Simulation summary

| formula | case | functional | remark | result |
|---|---|---|---|---|
| sixth transition state in the aqueous cleavage of the Si-O bond of Si(OH)F2-OSiH3 (a cluster model of SiO2) by two HF | 3 further explicit waters, etchant at 1 mol/L, its parts already together, associative path; at this point: Si-O breaks and H transfer | B3LYP-D4/C-PCM | - | Si–O distance to the leaving group 2.937 Å; imag. freq. (abs. value) 65 cm-1 |
| the second intermediate in the aqueous cleavage of the Si-O bond of Si(OSiH3)2(CH3)-OSiH3 (a cluster model of a low-k organosilicate) by HF with HCl | 3 further explicit waters, etchant at 1 mol/L, its parts already together, associative path; at this point: adduct | B3LYP-D4/C-PCM | - | Si–O distance to the leaving group 2.038 Å; Si–F bond distance (new bond) 1.699 Å; angle θ between the newly formed bond and the bond to the leaving group (LG) 175 deg |
| intermediate in the aqueous cleavage of the Si-O bond of Si(CH3)3-OSi(OH)3 (a cluster model of a silylated oxide or low-k film) by F⁻ | 3 further explicit waters, etchant at 1 mol/L, associative path; at this point: adduct | B3LYP-D4/C-PCM | - | Si–O distance to the leaving group 1.958 Å; Si–F bond distance (new bond) 1.817 Å; angle θ between the newly formed bond and the bond to the leaving group (LG) 178 deg |
| fourth transition state in the aqueous cleavage of the Si-O bond of Si(OH)F2-OSiH3 (a cluster model of SiO2) by water (helped by H3PO4) | 3 further explicit waters, etchant at 1 mol/L, associative path; at this point: Si-O breaks | B3LYP-D4/C-PCM | - | Si–O distance to the leaving group 2.217 Å; imag. freq. (abs. value) 165 cm-1 |
| second intermediate in the aqueous cleavage of the Si-O bond of SiF-O at a corner of the cube Si8O12, whose other corners bear H (a cluster model of SiO2) by water | 3 further explicit waters, in pure water, associative path; at this point: adduct | B3LYP-D4/C-PCM | - | Si–O distance to the leaving group 1.658 Å |
| second saddle point on the path by which water, aided by H₃PO₄, cleaves the Si–O bond of the SiO₂ model compound Si(OSiH₃)F₂-OSiH₃ in aqueous solution | 3 further explicit waters, etchant at 1 mol/L, associative path; at this point: H transfer | B3LYP-D4/C-PCM | - | Si–O distance to the leaving group 1.651 Å; imag. freq. (abs. value) 350 cm-1 |
| second transition state in the aqueous cleavage of the Si-O bond of Si(OH)2-O in the ring Si(OH)2O(Si(OH)2O) (a cluster model of strained SiO2) by HF with H3O⁺ | 3 further explicit waters, etchant at 1 mol/L, its parts already together, associative path; at this point: Si-O breaks and 3 H transfers | B3LYP-D4/C-PCM | a structure keeps a stray imaginary mode | Si–O distance to the leaving group 2.001 Å; imag. freq. (abs. value) 491 cm-1 |
| first-formed intermediate in the aqueous reaction of H₃PO₄ with the SiO₂ model cluster Si(OH)₃-OSi(OH)₃ that cleaves the silicon–oxygen bond | 3 further explicit waters, etchant at 1 mol/L, associative path; at this point: adduct | B3LYP-D4/C-PCM | - | Si–O distance to the leaving group 1.670 Å |
| TS2 for aqueous Si–O hydrolysis of SiF₃-OSi(OH)₃ (SiO₂ cluster model) by H2O | 3 further explicit waters, in pure water, associative path; at this point: H transfer | B3LYP-D4/C-PCM | - | Si–O distance to the leaving group 1.643 Å; imag. freq. (abs. value) 524 cm-1 |
| transition state for H₂O + cyclo[NHSiH₂NHSiH₂] → NH₂SiH₂NHSiH₂OH in the gas phase | singlet path; second reactant: a molecular model of a silazane ring of two Si; surface modeled: silicon nitride | ωB97X-D3(BJ) | - | Si-O distance (forming bond) 1.93 Å; MBO(Si···O) for the bond being formed 0.61 |
| second transition state in the aqueous cleavage of the Si-O bond of Si(OH)3-OZr(OH)3 (a cluster model of a silicate of Zr) by OH⁻ | 3 further explicit waters, etchant at 1 mol/L, associative path; at this point: H transfer | B3LYP-D4/C-PCM | - | Si–O distance to the leaving group 1.721 Å; imag. freq. (abs. value) 376 cm-1 |
| the first intermediate in the aqueous cleavage of the Si-O bond of Si(CH3)(OH)2-OSi(OH)3 (a cluster model of a low-k organosilicate) by HF with H3O⁺ | 3 further explicit waters, etchant at 1 mol/L, its parts already together, associative path; at this point: adduct | B3LYP-D4/C-PCM | - | Si–O distance to the leaving group 1.660 Å; Si–F bond distance (new bond) 1.717 Å; angle θ between the newly formed bond and the bond to the leaving group (LG) 93 deg |
| intermediate in the aqueous cleavage of the Si-O bond of SiF3-OSi(OH)F2 (a cluster model of SiO2) by acid hydrolysis with H3O⁺ | 3 further explicit waters, etchant at 1 mol/L, associative path; at this point: adduct | B3LYP-D4/C-PCM | - | Si–O distance to the leaving group 1.643 Å |
| the second transition state in the aqueous cleavage of the Si-O bond of Si(OH)3-OSi(OH)3 (a cluster model of SiO2) by water | 1 further explicit water, in pure water, associative path; at this point: Si-O breaks and 2 H transfers | B3LYP-D4/C-PCM | - | Si–O distance to the leaving group 1.803 Å; imag. freq. (abs. value) 207 cm-1 |
| the first intermediate in the aqueous cleavage of the Si-O bond of Si(OH)2F-OSi(OH)3 (a cluster model of SiO2) by HF2⁻ | 3 further explicit waters, etchant at 1 mol/L, associative path; at this point: adduct | B3LYP-D4/C-PCM | - | Si–O distance to the leaving group 1.664 Å |
| first transition state in the aqueous cleavage of the Si-O bond of Si(CH3)(OH)2-OSi(OH)3 (a cluster model of a low-k organosilicate) by OH⁻ | 3 further explicit waters, etchant at 1 mol/L, associative path; at this point: Si-O forms and H transfer | B3LYP-D4/C-PCM | - | Si–O distance to the leaving group 1.673 Å; imag. freq. (abs. value) 748 cm-1; Si-O distance (forming bond) 2.005 Å; angle between the forming bond and the leaving-group bond 89 deg |